DFT results

| formula | space group | case | method | remark | result |
|---|---|---|---|---|---|
| Cs2SrOsO6 | Fm-3m | - | PBEsol | doubtful | hole mass (harmonic mean over directions) 3.682 m_e |
| MnFe7N2 | I4/mmm | - | r²SCAN | doubtful: the cell and its end members may not have kept one structure | energy of mixing from Mn4N and Fe4N in the Pm-3m structure -13.75 meV/atom |
| ScGaAl2N4 | P3m1 | -1% uniaxial strain along [0001] | mBEEF | - | volume 11.5 Å³ per atom |
| KRbSb2F8 | C2, monoclinic | - | r²SCAN | - | static dielectric constant 6.5 |
| TiMo | Cmm2 | - | MS2 | - | density of states within about 0.2 eV of the Fermi level 1.291 states/eV per atom |
| AlGa3N2P2 | Cm, monoclinic | -0.75% uniaxial strain along [010] | r²SCAN | - | longest distance from Ga to its first shell of neighbours 2.318 Å; mean transverse strain 0.173 % |
| GaIrHfMg | F-43m, cubic | - | MS0 | - | density of states within about 0.2 eV of the Fermi level 0.403 states/eV per atom; mean Fermi velocity 4.707 10⁵ m/s |
| BaMn2Bi2 | I4/mmm | at 2 GPa | HISS | - | computed band gap 0.72 eV |
| GaAlBP3 | C2221 | on the lattice of GaAlBAs3 | r²SCAN | - | computed smallest direct gap 1.688 eV |
| ZnSr2O2Br2 | C2/m, monoclinic | - | r²SCAN-L | - | volume 22.0 Å³ per atom |
| AlTi2NbB | P4/mmm, tetragonal | - | r²SCAN | - | lowest optical phonon at the zone centre (negative if imaginary) 168.2 cm⁻¹ |
| HfZrTiN2 | R3m | - | PET-OMAD-S (machine-learned potential) | - | bulk modulus 193 GPa |
| In2Ga3AsBi4 | R3m, rhombohedral | - | LDA | - | density of states within about 0.2 eV of the Fermi level 0.154 states/eV per atom |
| NiIrZrMg | F-43m, cubic | - | PBEsol | - | density of states within about 0.2 eV of the Fermi level 0.597 states/eV per atom; mean Fermi velocity 4.918 10⁵ m/s; shear modulus (Hill average) 44.67 GPa; Young's modulus (Hill average) 122.7 GPa; elastic constant C11 184.9 GPa; elastic constant C12 148.8 GPa |
| Sc2Se3 | P21/m | - | SCAN | doubtful: it includes the strain energy of another functional's geometry | formation energy -1.90 eV per atom |
| Sn2NaCsSb2 | P-3m1, trigonal | - | HSE06 | - | formation energy -0.23 eV per atom |
| VNiSi | P63/mmc | - | SOGGA | - | volume 11.6 Å³ per atom |
| CuScBaSe3 | Cmcm, orthorhombic | - | PBEsol | - | electron effective mass 0.67 electron masses |
| Al2Ga2InSb5 | R3m, rhombohedral | - | PET-OMat-S (machine-learned potential) | - | formation energy -0.12 eV per atom |
| SnIn | P4/mmm, tetragonal | +1% uniaxial strain along [100] | HSE06 | doubtful: the k-mesh, or the interpolation on it, may be too coarse | energy relative to the unstrained cell 0.674 meV/atom; uniaxial stress, positive in tension 0.799 GPa |
| tellurium | P3121, trigonal | +1.5% shear strain between [0001] and [1-100] | LDA | doubtful: it relaxed to a cell whose proportions differ from the given one's by over 8% | lowest optical phonon at the zone centre (negative if imaginary) 80.76 cm⁻¹ |
| Ta2SrSi2C | P4/mmm, tetragonal | - | PBEsol | - | elastic constant C33 217.8 GPa; elastic constant C44 80.45 GPa; Drude plasma energy (mean over directions) 2.727 eV; Drude plasma energy (in the basal plane) 3.018 eV; Drude plasma energy (along c) 2.025 eV; resistivity times mean free path, ρλ (mean over directions) 27.59 10⁻¹⁶ Ω m² |
| NiEuGe3 | I4mm, tetragonal | - | PBEsol | - | density of states within about 0.2 eV of the Fermi level 0.640 states/eV per atom; spin polarisation near the Fermi level 49.67 %; largest spin moment on one atom 6.708 μB |
| Zn4Cd2Te5Se | Cm | - | GLLB-SC | - | electron effective mass 0.10 electron masses |